Simulation summary

monoclinic ZrO2 [P2_1/c, no. 14], substitutional Ga impurity at the Zr site paired with a substitutional Ta impurity at the Zr site, charge +1, spin 1/2, about C1 symmetry, nucleus: Zr with 7 O at 2.04 to 2.27 Å, 2.27 Å from the atom with the most spin
functional: HSE06 hybrid DFT
remark: a lower, rearranged state exists
e²qQ/h (⁹¹Zr): -34.2 MHz
η: 0.24
net spin within the atom's Voronoi cell: -0.013 electrons
l = 0 projected spin population in the atom's PAW sphere: -0.002 electrons
atomic p spin population ρ_p (PAW sphere): -0.001 electrons
integrated d spin density inside the atomic PAW sphere: -0.009 electrons